First-principles data

Formula & Case & Method & Remark & Result \\
\hline
oxygen vacancy (V_O) close to the interface between amorphous HfO$_2$ and amorphous InGa$_3$Zn$_2$O$_8$ & 1.0 Å into the amorphous HfO2 from interface 1 & HSE & one site in one model; one charge is only metastable; includes a wider rearrangement of the stack; a lower structure may be missing; this method missed its lab check & transition level above valence band of amorphous InGa3Zn2O8 (+2/+1) 5.20 eV; transition level above valence band of amorphous InGa3Zn2O8 (+2/0) 4.57 eV \\
S-decorated O vacancy near the interface of amorphous Al$_2$O$_3$ on amorphous InGa$_3$Zn$_2$O$_8$ & 0.7 Å into the amorphous Al2O3 from interface 1 & r²SCAN & one site in one model; a metastable level in HSE06; the glass itself may hold the carrier; includes a wider rearrangement of the stack; the same calculation in HSE06 missed its lab check & transition level above valence band of amorphous InGa3Zn2O8 (+1/0) 0.40 eV \\